Simulation summary

crystal	symmetry	case	functional	remark	result
monoclinic Cu<sub>2</sub>CdGeTeS<sub>3</sub>(010) surface	Cm	-	RPBE	relaxed again to a volume 9% larger than its try's	RPBE-calculated hydrogen adsorption energy ΔE_H* 0.49 eV
hexagonal Ni<sub>2</sub>Ge(11-20) surface	P6<sub>3</sub>/mmc	-	RPBE	-	RPBE-calculated hydrogen adsorption energy ΔE_H* -0.42 eV; RPBE-calculated oxygen adsorption energy ΔE_O* 0.62 eV; difference in energy of adsorption (H minus O) at the GGA-RPBE level -1.04 eV
hexagonal BaAuSb	P6<sub>3</sub>/mmc	-	RPBE	−0.19 eV on another face	RPBE-calculated hydrogen adsorption energy ΔE_H* 0.159 eV
tetragonal MnFe<sub>3</sub>Al<sub>4</sub>(104) surface	P4/mmm	-	RPBE	-	RPBE-calculated hydrogen adsorption energy ΔE_H* -0.50 eV; RPBE-calculated sulfur adsorption energy ΔE_S* -1.77 eV; difference in energy of adsorption (H minus S) at the GGA-RPBE level 1.27 eV
Fe13Ge3	Pm-3m	(110) surface, slab: large	RPBE	-	RPBE-calculated hydrogen adsorption energy ΔE_H* -0.68 eV; RPBE-calculated nitrogen adsorption energy ΔE_N* -1.01 eV; difference in energy of adsorption (H minus N) at the GGA-RPBE level 0.331 eV
LiSc4Pt3	I4/mmm	(100) surface	RPBE	-	RPBE-calculated hydrogen adsorption energy ΔE_H* -1.12 eV; RPBE-calculated sulfur adsorption energy ΔE_S* -3.75 eV; difference in energy of adsorption (H minus S) at the GGA-RPBE level 2.62 eV
orthorhombic Y<sub>2</sub>Ni<sub>5</sub>Cu<sub>5</sub>(001) surface	Pmmm	-	RPBE	-	RPBE-calculated hydrogen adsorption energy ΔE_H* -0.59 eV
hexagonal LaMg<sub>6</sub>Ag<sub>4</sub>	P-6m2	-	RPBE	-	RPBE-calculated hydrogen adsorption energy ΔE_H* -0.54 eV; CO adsorption energy using the revised PBE functional of Hammer, Hansen and Nørskov -1.47 eV; RPBE adsorption energy of H relative to that of CO 0.93 eV
NiAs-type CuSn(10-10) surface	P6<sub>3</sub>/mmc	-	RPBE	-	RPBE-calculated hydrogen adsorption energy ΔE_H* 0.24 eV; OH adsorption energy using the revised PBE functional of Hammer, Hansen and Nørskov 0.07 eV; RPBE adsorption energy of H relative to that of OH 0.18 eV
monoclinic Zr<sub>6</sub>Ni<sub>2</sub>N(001) surface	C2/m	-	RPBE	-	RPBE-calculated hydrogen adsorption energy ΔE_H* -0.88 eV
tetragonal Mg<sub>14</sub>AgAl(101) surface	P4/mmm	-	RPBE	-	RPBE-calculated hydrogen adsorption energy ΔE_H* -0.09 eV
AgCuZnSiTe4	Pc	(010) surface	RPBE	-	RPBE-calculated hydrogen adsorption energy ΔE_H* 1.15 eV
omega-Zr	P6/mmm	-	RPBE	−0.69 eV and −1.01 eV on other faces	RPBE-calculated hydrogen adsorption energy ΔE_H* -1.023 eV
hexagonal Ho<sub>2</sub>In(11-20) surface	P6<sub>3</sub>/mmc	-	RPBE	-	RPBE-calculated hydrogen adsorption energy ΔE_H* -1.07 eV
orthorhombic Pd<sub>5</sub>In<sub>3</sub>(201) surface	Pbam	slab: large	RPBE	-	RPBE-calculated hydrogen adsorption energy ΔE_H* -0.35 eV; RPBE-calculated sulfur adsorption energy ΔE_S* -0.779 eV; difference in energy of adsorption (H minus S) at the GGA-RPBE level 0.43 eV
W2Co21B6	Fm-3m	(111) surface	RPBE	-	RPBE-calculated hydrogen adsorption energy ΔE_H* -0.61 eV; CH<sub>3</sub> adsorption energy using the revised PBE functional of Hammer, Hansen and Nørskov 0.67 eV; RPBE adsorption energy of H relative to that of CH<sub>3</sub> -1.28 eV